Computed values

Ni₅PdSb₂ [I-4m2, #119] by r2SCAN meta-GGA -> energy of formation -0.11 eV/atom
(0001)-oriented FeNiPt surface [P3₁12, #151] by r2SCAN meta-GGA -> work function 5.07 eV
Mg₂Mo₃O₈ [R3m, #160] by r2SCAN meta-GGA -> bulk modulus 150 GPa
SSc₄Se₅ [C2/m, #12] by Boltzmann equation in r²SCAN (remark: without scattering by electrons) -> ratio of the best direction's lattice thermal conductivity to the worst's at 300 K by the Boltzmann equation in r2SCAN 2.76, lattice thermal conductivity in its worst direction at 300 K by the Boltzmann equation in r2SCAN 2.01 W/(m K), mean lattice thermal conductivity at 300 K by the Boltzmann equation in r2SCAN 3.50 W/(m K), mean lattice thermal conductivity in r2SCAN at 300 K in grains of 50 nm 2.1 W/(m K)
Zr3GeO [Cmcm] by r2SCAN meta-GGA -> bulk modulus 159 GPa
FIn₂O₂ [Ibca, #73] by r²SCAN+rVV10, from the optical spectrum -> plasma energy of the free electrons 2.91 eV
Al₄C₂N₂Sr [P4₂/m, #84] by r2SCAN meta-GGA -> bulk modulus 154 GPa
LaPd4Au [F-43m] by r2SCAN meta-GGA -> density 11.52 g/cm³, energy above competing phases 28 meV/atom, cohesive energy 4.58 eV/atom, states at Fermi level 0.53 per eV per atom
Ga₃H₂N₃Na₂ [R3m, #160], temperature: 300 by r2SCAN meta-GGA -> lattice thermal conductivity along c at 300 K by the Boltzmann equation in r2SCAN 5.41 W/(m K)
Ag₂O₄PtZn [P-31m, #162], temperature: 300, grain: 50 by Boltzmann equation in r²SCAN -> mean lattice thermal conductivity at 300 K by the Boltzmann equation in r2SCAN 9.91 W/(m K), lattice thermal conductivity in its worst direction at 300 K by the Boltzmann equation in r2SCAN 9.73 W/(m K), ratio of the best direction's lattice thermal conductivity to the worst's at 300 K by the Boltzmann equation in r2SCAN 1.06, mean width of the phonons, as a share of their frequency, at 300 K by the Boltzmann equation in r2SCAN 1.94 %, share of the lattice thermal conductivity that is tunnelling between modes at 300 K by the Boltzmann equation in r2SCAN 3.39 %, mean lattice thermal conductivity in r2SCAN at 300 K in grains of 50 nm 4.4 W/(m K)
LuO₆PbSrTa [P2₁, #4] by HSE06 hybrid DFT -> volume 14.1 Å³/atom
AlAsSeZn [P-3m1, #164] by r²SCAN+rVV10 -> net moment 0.00 μB/atom
N₆TiW₃ [P6₃/mcm, #193] by r2SCAN meta-GGA -> bulk modulus 239 GPa
Ba₂CuO₃ [Immm, #71] by PBEsol+U, on the structure from r²SCAN+U -> electronic permittivity 8.20
HgS₂ [C2/c, #15] by r2SCAN meta-GGA -> shear modulus 7 GPa, Young's modulus 18 GPa
CaMg₂Pd [Cmcm, #63] by r2SCAN meta-GGA -> energy of formation -0.48 eV/atom
Al₄Zn [I4/m, #87] by r2SCAN meta-GGA -> volume 15.8 Å³/atom
BMo₄P₃ [P6₃/mmc, #194] by DFT (PBEsol) -> volume 13.4 Å³/atom
BiO₆TaTi [Pna2₁, #33] by r²SCANh, of the electrons alone, at long wavelengths -> refractive index 2.402, birefringence 0.058
HfN₄TiZn₂ [Pc, #7] by DFT (PBEsol) -> energy of formation -0.98 eV/atom
Ga₃InSb₄ [P-43m, #215] by r²SCAN+rVV10 -> bulk modulus 53 GPa
gallium tantalate [Pnc2, #30] by r2SCAN meta-GGA -> shear modulus 85 GPa, Young's modulus 226 GPa
(116)-oriented NdNi₂Sb₂ surface [I4/mmm, #139], spin polarization neglected by r2SCAN meta-GGA -> work function 3.89 eV
Ag₂MgSnTe₄ [I-42m, #121], temperature: 300 by r2SCAN meta-GGA -> lattice thermal conductivity in its best direction at 300 K by the Boltzmann equation in r2SCAN 1.34 W/(m K), mean lattice thermal conductivity with one isotope of each element at 300 K by the Boltzmann equation in r2SCAN 1.25 W/(m K), share of the heat-carrying phonons' scattering that is by four-phonon collisions in r2SCAN at 300 K 29 %, free path beyond which half of the heat is carried at 300 K by the Boltzmann equation in r2SCAN 51.6 nm, lattice thermal conductivity along a at 300 K by the Boltzmann equation in r2SCAN 1.34 W/(m K), lattice thermal conductivity along b at 300 K by the Boltzmann equation in r2SCAN 1.34 W/(m K)